Calculated properties

When ZrSi3O8 in P3m1, trigonal is calculated with DFT-PBEsol, the hole conductivity effective mass (directional harmonic mean) is 1.681 m_0.
We ran DFT (LDA) on hexagonal La2O3 in P-3m1 (remark: doubtful) and found that its hole conductivity effective mass (directional harmonic mean) is 1.725 m_0.
We ran DFT (LDA) on K6ZnS4 in P63mc (+0.75% uniaxial strain along [11-20]) (remark: doubtful) and found that its hole conductivity effective mass (directional harmonic mean) is 1.243 m_0.
We ran GFN1-xTB (tight binding) on HfTi3O8 in P2/m (-1.5% biaxial strain in the (001) plane, other dimensions held) and found that its hole conductivity effective mass (directional harmonic mean) is 0.795 m_0, its E(ε) − E(0) is 4.804 meV per atom and its average in-plane stress (tensile positive) is -5.405 GPa.
When GaAl2B2N5 in R3m (on the lattice of InAl2B2N5) is calculated with DFT (LDA), the hole conductivity effective mass (directional harmonic mean) is 0.683 m_0.
We ran DFT-PBE on GaAlN2 in Cm, monoclinic (biaxial ε_∥ = +2.4%, (001) plane) and found that its hole conductivity effective mass (directional harmonic mean) is 0.567 m_0, its E(ε) − E(0) is 13.62 meV per atom and its average in-plane stress (tensile positive) is 7.980 GPa.
When PbZnS2 in P3m1 is calculated with rev-vdW-DF2, the hole conductivity effective mass (directional harmonic mean) is 0.578 m_0.
We ran DFT (r2SCAN) on Ga5AlP3As3 in Cm, monoclinic and found that its hole conductivity effective mass (directional harmonic mean) is 0.208 m_0.
When HfSiC2 in P3m1, trigonal is calculated with DFT-PBEsol, the hole conductivity effective mass (directional harmonic mean) is 1.333 m_0.
When Ba3ZrTi2O9 in P4/mmm, tetragonal is calculated with DFT (r2SCAN) (remark: doubtful), the hole conductivity effective mass (directional harmonic mean) is 1.314 m_0.
We ran DFT (r2SCAN) on BaCaHf2O6 in P4/mmm, tetragonal (remark: doubtful) and found that its hole conductivity effective mass (directional harmonic mean) is 1.235 m_0.
When Li2MnV3O8 in R3m, rhombohedral (under 8 GPa) is calculated with DFT-PBE (remark: doubtful: the gap is so narrow that the bands may be inverted), the hole conductivity effective mass (directional harmonic mean) is 1.966 m_0.
When SrHgO2 in Pnma, orthorhombic is calculated with r2SCAN+D4, the hole conductivity effective mass (directional harmonic mean) is 0.699 m_0.
When antifluorite Li2O (under 4.5 GPa) is calculated with DFT-PBE, the hole conductivity effective mass (directional harmonic mean) is 1.351 m_0.
We ran PBE+D3(BJ) on AgAuS in Cmcm, orthorhombic and found that its hole conductivity effective mass (directional harmonic mean) is 0.129 m_0, its isotropic shear modulus μ (Hill approximation) is 13.61 GPa, its modulus of elasticity (Hill average) is 36.99 GPa, its Hill-averaged Poisson ratio is 0.359 and its speed of sound (longitudinal, polycrystalline) is 2.557 km/s.
When GeSi9 in R3m, rhombohedral is calculated with DFT-PBE, the hole conductivity effective mass (directional harmonic mean) is 0.205 m_0.
When Tl5Cl9 in R-3c (at 6 GPa) is calculated with DFT (r2SCAN), the hole conductivity effective mass (directional harmonic mean) is 1.698 m_0.
We ran PW91 on GaAl3N4 in P3m1 (+3% biaxial strain in the (0001) plane) and found that its hole conductivity effective mass (directional harmonic mean) is 0.599 m_0, its E(ε) − E(0) is 24.47 meV per atom and its average in-plane stress (tensile positive) is 11.28 GPa.
We ran DFT-PBEsol on Sc2InAlN4 in P2/m, monoclinic (applied [100]–[010] shear of +5.4%) and found that its hole conductivity effective mass (directional harmonic mean) is 0.620 m_0, its E(ε) − E(0) is 13.14 meV per atom and its shear stress component is 7.157 GPa.
We ran AM05 on tetragonal Mg2TiO4 (biaxial ε_∥ = -3%, (001) plane) and found that its hole conductivity effective mass (directional harmonic mean) is 1.832 m_0, its E(ε) − E(0) is 13.15 meV per atom and its average in-plane stress (tensile positive) is -6.573 GPa.
We ran DFT (LDA) on BiInS2Te in Imm2 (at 1 GPa) (remark: doubtful) and found that its hole conductivity effective mass (directional harmonic mean) is 2.100 m_0.
When AlB7N8 in Imm2 (at 8 GPa) is calculated with GFN1-xTB (tight binding), the hole conductivity effective mass (directional harmonic mean) is 1.512 m_0.
When ZrSiC2 in P6_3mc, hexagonal is calculated with AM05, the hole conductivity effective mass (directional harmonic mean) is 0.692 m_0.
We ran PBE+D3(BJ) on cinnabar (HgS) (ε_biax = -2.25% in the (10-10) plane, all other strains zero) and found that its hole conductivity effective mass (directional harmonic mean) is 0.905 m_0, its E(ε) − E(0) is 5.433 meV per atom and its average in-plane stress (tensile positive) is -1.692 GPa.
We ran DFT-PBEsol on RbLiF2 in C2/c, monoclinic (+0.8% uniaxial strain parallel to [100]) (remark: doubtful) and found that its hole conductivity effective mass (directional harmonic mean) is 6.437 m_0.
We ran DFT-PBE on Mg6ZnO7 in R-3m, rhombohedral and found that its hole conductivity effective mass (directional harmonic mean) is 1.733 m_0.
We ran DFT-PBEsol on GaAlO3 in R3c (-1.5% uniaxial strain along [0001]) and found that its hole conductivity effective mass (directional harmonic mean) is 1.657 m_0, its E(ε) − E(0) is 2.288 meV per atom and its axial stress under uniaxial loading (tensile positive) is -5.086 GPa.
When beta-tridymite SiO2 is calculated with DFT-PBEsol (remark: doubtful), the hole conductivity effective mass (directional harmonic mean) is 1.462 m_0.
When cubic RuO4 (under 2 GPa) is calculated with r2SCAN+rVV10, the hole conductivity effective mass (directional harmonic mean) is 3.221 m_0.
We ran DFT (r2SCAN) on Tl2BiAsSnS6 in P3 and found that its hole conductivity effective mass (directional harmonic mean) is 1.095 m_0.
When HfTiO4 in Pmc2_1, orthorhombic (biaxial ε_∥ = -1.5%, (100) plane) is calculated with DFT-PBEsol, the hole conductivity effective mass (directional harmonic mean) is 4.289 m_0, the E(ε) − E(0) is 1.666 meV per atom and the average in-plane stress (tensile positive) is -0.817 GPa.
We ran DFT-PBE on ZnTiWO6 in Cm, monoclinic (+1% uniaxial strain parallel to [100]) (remark: doubtful) and found that its hole conductivity effective mass (directional harmonic mean) is 1.785 m_0.